(0 1 0) CuV3 surface (Cmmm), slab thickness = 5.8 Å; r2SCAN+D3(BJ); average DOS within approximately ±0.2 eV of the Fermi level: 1.004 states/eV per atom
(1 0 0) CaCo2P2 surface (P4/nmm), slab thickness = 15.4 Å; GGA-PBEsol; average DOS within approximately ±0.2 eV of the Fermi level: 0.621 states/eV per atom
(1 0 0) Mo2N3Ti2 surface (I4/mmm), slab thickness = 6.3 Å; r²SCAN; average DOS within approximately ±0.2 eV of the Fermi level: 0.553 states/eV per atom
BaSb2Zn2, (100) thin film, roughly 13 angstroms thick, using the ordered phase's crystallographic axes, outermost zinc atoms replaced by cadmium; SOGGA; average DOS within approximately ±0.2 eV of the Fermi level: 0.445 states/eV per atom